Cu7In6 (space group R-3m), (10-11) surface, 8.9 Å film; hybrid DFT (HSE06) (remark: doubtful: it includes the strain energy of another functional's geometry); surface energy: 0.65 J/m2
MgIn2Po4 (space group I-42m), (101) surface, 17.1 Å film; DFT-PBEsol; surface energy: 0.33 J/m2
(001)-oriented KInSe surface (space group Cmcm), film thickness 13.0 Å; optB88-vdW (remark: doubtful: it includes the strain energy of another functional's geometry); surface energy: 0.44 J/m2
Fe2GeO5 (space group Cmcm), (010) surface, 9.8 Å film; rigid-ion Morse (force field); surface energy: 2.53 J/m2
(0001)-oriented Mn3C2 surface (space group R-3c), film thickness 8.8 Å; MS0 (remark: doubtful: it includes the strain energy of another functional's geometry); surface energy: 2.33 J/m2
(11-20)-oriented Pt4Cu3Al3 surface (space group P3m1), film thickness 4.2 Å; hybrid DFT (HSE06) (remark: doubtful: it includes the strain energy of another functional's geometry); surface energy: 1.32 J/m2
Pd3In (space group P63/mmc), (0001) surface, 20.4 Å film; r2SCAN+rVV10; surface energy: 1.62 J/m2
(100)-oriented WPt5 surface (space group Cmmm), film thickness 3.9 Å; hybrid DFT (HSE06) (remark: doubtful: it includes the strain energy of another functional's geometry); surface energy: 2.13 J/m2
(100)-oriented ordered Cd0.2Zn0.8O surface (space group I-4), film thickness 11.0 Å; optPBE-vdW (remark: doubtful: it includes the strain energy of another functional's geometry); surface energy: 1.45 J/m2
(001)-oriented B-type Y2O3 surface, film thickness 14.0 Å; hybrid DFT (HSE06); surface energy: 2.37 J/m2; vs lab value: Y2O3 (monoclinic, C2/m): mean surface energy 2.78 J/m² (surface enthalpy)
(100)-oriented Pt5Cu surface (space group C2/m), film thickness 5.8 Å; DFT (r2SCAN); surface energy: 1.93 J/m2
(001)-oriented wolframite-type GaNbO4 surface, film thickness 9.9 Å; hybrid DFT (HSE06); surface energy: 1.26 J/m2